DFT-r2SCAN run on Sc₂TiInN in P4/mmm, tetragonal finished: elastic modulus c11 = 226 GPa, elastic modulus c12 = 44.7 GPa, elastic modulus c13 = 76.4 GPa, elastic modulus c33 = 260 GPa, elastic modulus c44 = 87.0 GPa, elastic modulus c66 = 80.2 GPa
r2SCAN+rVV10 run on Ba₄SnI₄ in C2/m, monoclinic finished: elastic modulus c11 = 17.7 GPa, elastic modulus c12 = 11.6 GPa, elastic modulus c13 = 4.0 GPa, elastic modulus c22 = 31.0 GPa, elastic modulus c23 = 3.6 GPa, elastic modulus c33 = 31.4 GPa
DFT-r2SCAN run on Sr₃AuIn in C2/m, monoclinic finished: elastic modulus c11 = 45.4 GPa, elastic modulus c12 = 18.8 GPa, elastic modulus c13 = 14.2 GPa, elastic modulus c22 = 38.3 GPa, elastic modulus c23 = 25.3 GPa, elastic modulus c33 = 34.3 GPa
DFT-r2SCAN run on Na₄Cr₃UO₁₄ in P1̄, triclinic finished: elastic modulus c44 = 13.7 GPa, elastic modulus c55 = 19.8 GPa, elastic modulus c66 = 13.7 GPa, elastic modulus c14 = -1.0 GPa, elastic modulus c15 = 3.5 GPa, elastic modulus c16 = -2.1 GPa
DFT-r2SCAN run on NH₄MnAs₃S₆ in R3, rhombohedral finished: elastic modulus c15 = -2.3 GPa
DFT-r2SCAN run on CrMn₂GeN in I4/mcm, tetragonal finished: elastic modulus c11 = 175 GPa, elastic modulus c12 = 46.9 GPa, elastic modulus c13 = 63.2 GPa, elastic modulus c33 = 206 GPa, elastic modulus c44 = 45.4 GPa, elastic modulus c66 = 76.4 GPa
DFT-r2SCAN run on CsMgH₃ in Pmmn, orthorhombic finished: elastic modulus c11 = 47.4 GPa, elastic modulus c12 = 8.1 GPa, elastic modulus c13 = 9.2 GPa, elastic modulus c22 = 51.2 GPa, elastic modulus c23 = 9.7 GPa, elastic modulus c33 = 37.6 GPa
r2SCAN+rVV10 run on Pt2TeSe3 in C2/m finished: elastic modulus c44 = 29.3 GPa, elastic modulus c55 = 32.4 GPa, elastic modulus c66 = 25.2 GPa, elastic modulus c15 = -22.2 GPa, elastic modulus c25 = -15.2 GPa, elastic modulus c35 = -31.0 GPa
DFT-r2SCAN run on BaPd₂F₆ in I4/mmm, tetragonal finished: elastic modulus c11 = 142 GPa, elastic modulus c12 = 45.3 GPa, elastic modulus c13 = 41.8 GPa, elastic modulus c33 = 140 GPa, elastic modulus c44 = 14.0 GPa, elastic modulus c66 = 12.5 GPa
DFT-r2SCAN run on CrRu₄Ga₃ in I4/mmm, tetragonal finished: elastic modulus c11 = 370 GPa, elastic modulus c12 = 122 GPa, elastic modulus c13 = 169 GPa, elastic modulus c33 = 331 GPa, elastic modulus c44 = 126 GPa, elastic modulus c66 = 86.4 GPa
r2SCAN+rVV10 run on Ag₂SnSe₃ in Fdd2, orthorhombic finished: elastic modulus c11 = 47.4 GPa, elastic modulus c12 = 30.3 GPa, elastic modulus c13 = 37.1 GPa, elastic modulus c22 = 65.3 GPa, elastic modulus c23 = 36.8 GPa, elastic modulus c33 = 43.3 GPa
DFT-r2SCAN run on L12 HfIr₃ finished: elastic modulus c11 = 447 GPa, elastic modulus c12 = 228 GPa, elastic modulus c44 = 223 GPa